Simulation summary

Crystal & System & Theory & Remark & Shortest bond from adsorbate O to surface Ru [Å] & C-H bond length within the adsorbate [Å] & C-O bond length within the adsorbate [Å] \\
\hline
CH$_{3}$O adsorbed on the (10$\bar{1}$5) surface of ruthenium precovered with 2.2 tmm per nm² & 1.35 nm² cell, tmm: trimethylenemethane & rev-vdW-DF2 & the layer rearranges into a lower form than its reference; the search may have missed a lower arrangement of the layer & 2.07 & 1.10 & 1.43 \\